Simulation summary

Calculations on the (11-20) surface of NaBiSeTe in R3m (8.7 Å film) with DFT-HSE06 yield a theoretical smallest direct gap of 2.102 eV. Calculations on neutral Ge on the Si site (next to 1 Ge and 3 Si) in monoclinic SnSi$_{3}$Ge$_{4}$ in Pm (32-atom cell) with DFT-PBE yield a mean outward shift of the defect site's first shell of neighbours of 0.046 Å and a largest shift of a host atom of 0.049 Å. With DFT-PBE, we obtain for monoclinic AuAlC$_{2}$N$_{4}$ in C2/m (remark: without LO-TO splitting) a top optical phonon of 2191 cm-1. With PET-MAD-S 1.6 (machine-learned potential), we obtain for tetragonal NbMoV$_{8}$Si$_{6}$ in I$\bar{4}$2m a shear modulus (Hill average) of 112.6 GPa, a Young's modulus (Hill average) of 281.2 GPa, a highest zone-centre vibration of the computed cell of 500.8 cm⁻¹, an energy of mixing from NbV4Si3 and MoV4Si3 in the I4/mcm structure of -4.518 meV/atom, a Poisson's ratio (Hill average) of 0.248 and a longitudinal speed of sound in a polycrystal of 7.552 km/s. Calculations on a two-dimensional (2D) nanosheet of monoclinic HfTiS$_{4}$ in P2/m (2 layers) with DFT-r2SCAN yield a theoretical smallest direct gap of 0.661 eV. With r2SCAN+D3(BJ), we obtain for P-site Se (site 1 of 3) in a sheet of GeP (germanium phosphide) (1 in 18) (remark: doubtful: it includes the strain energy of another functional's geometry) a substitution energy of 0.74 eV. Calculations on a neutral Se-site vacancy in hexagonal MoSSe in P$\bar{6}$m2 (24-atom cell) with PBE+D3(BJ) yield a mean outward shift of the defect site's first shell of neighbours of -0.049 Å and a largest shift of a host atom of 0.063 Å. Calculations on the (11$\bar{2}$0) facet of rhombohedral RuRh in R$\bar{3}$m (4.0 Å film) with DFT-PBE yield a density of states within about 0.2 eV of the Fermi level of 1.617 states/eV per atom. With DFT-PBEsol, we obtain for orthorhombic Cd$_{2}$HgZnS$_{2}$Se$_{2}$ in Aem2 an energy of formation of -0.51 eV/atom. With DFT (LDA), we obtain for a two-dimensional (2D) nanosheet of monoclinic SnPtS$_{4}$ in C2/m (2 layers) a hole mass (harmonic mean over directions) of 0.455 m_e. With DFT-PBE, we obtain for Mo substituting for Mn in VMn in Pm-3m (25% Mo) a lattice constant a of 2.934 Å and a mean distance from the doped site to its 8 nearest neighbours of 2.541 Å. With DFT-PBEsol, we obtain for the (11-20) surface of delafossite PdCoO2 in R-3m (8.4 Å film) a mean distance to the nearest neighbour of 1.885 Å, a distance between the film's outermost nuclei of 7.019 Å and a shortest distance between two atoms of 1.806 Å. Calculations on rhombohedral InGa$_{3}$PSb$_{3}$ in R3m with DFT-PBE yield a lattice constant a of 8.678 Å, a lattice constant c of 10.68 Å, a density of 5.149 g/cm³, a mean distance to the nearest neighbour of 2.572 Å and a mean distance from Sb to its 4 nearest neighbours of 2.716 Å. Calculations on the (110) facet of tetragonal WGeSi in I4mm (9.2 Å film) with DFT-PBE yield a work function of 4.37 eV. With DFT-PBEsol, we obtain for a neutral Zn-site vacancy in zinc silicate-II (28-atom cell, from the pure elements) a defect formation energy of 6.43 eV. With DFT-PBE, we obtain for neutral Ga on the In site (site 2 of 2) in orthorhombic In$_{3}$GaP$_{2}$As$_{2}$ in Amm2 (32-atom cell) a theoretical gap between filled and empty levels of 0.109 eV.